formula & space group & theory & bulk modulus K [GPa] \\
\hline
PbZnS$_2$O$_8$ & P-3 & MACE-MPA-0 (machine-learned potential) & 42 \\
Hf$_2$ZrNbO$_8$ & C2/m & SevenNet-l3i5 (machine-learned potential) & 210 \\
IrNTe & P2$_1$/c & DFT-PBEsol & 199 \\
ZrPd & P4/nmm & PET-MAD-S 1.6 (machine-learned potential) & 96 \\
Sr$_4$ZnCd & P4/nmm & PET-MAD-S 1.6 (machine-learned potential) & 17 \\
RuNiAl$_2$ & P4/mmm & HSE12 & 195 \\
ScIn$_2$Al$_2$As$_5$ & R3m & PET-OMAD-S (machine-learned potential) & 60 \\
TaWB & P4/mbm & DFT-HSE06 & 303 \\
YRuIr & Imma & PET-MAD-S 1.6 (machine-learned potential) & 160 \\
BaZrN2 & I-42d & DFT-PBEsol & 86 \\
InSiP & R3m & DFT-PBEsol & 72 \\
BaPt$_2$Si & P6$_3$/mmc & DFT-r2SCAN & 88 \\